Q: What does HSE give for an Al dopant on a Zr site adjacent to a N dopant on an O site (AlZr–NO) in HfZrO4 in Pc, monoclinic (polar orthorhombic phase, Hf and Zr in alternate (001) planes, charge +1, spin 1/2, on the O site with 1 Hf and 2 Zr at a mean 2.11 Å, about C1 symmetry, nucleus: Zr with 7 O at 2.09 to 2.31 Å, 3.13 Å from the atom with the most spin) (remark: the isotropic part is numerically unsure by about 3 MHz; the isotropic part lacks core polarization)?
A: The principal ⁹¹Zr hyperfine value (smallest in size) is -14.2 MHz, the principal ⁹¹Zr hyperfine value (middle in size) is -14.3 MHz and the principal ⁹¹Zr hyperfine value (largest in size) is -21.3 MHz.